With HSE06, we obtain for Rb2K2SI2 (I4/mmm) a computed band-gap energy of 2.40 eV. With HSE06, we obtain for C₁₀H₆Br₆HgN₂ (C2/m) a computed band-gap energy of 3.57 eV. With HSE06, we obtain for Fe₂Cr₃O₁₂ (P2₁/c) a max abs(m) in Fe atomic spheres of 4.02 μB. With r2SCAN+rVV10 shifted to the HSE06 gap, we obtain for Tl2Y2PaSe6 (C2/m) a long-wavelength refractive index of 2.41, a high-frequency relative permittivity of 5.83, a 589 nm refractive index of 2.59, a birefringence in the long-wavelength limit of 0.044, a Δn(589 nm) of 0.127 and an E_onset (direct absorption, α = 1/μm) of 2.24 eV.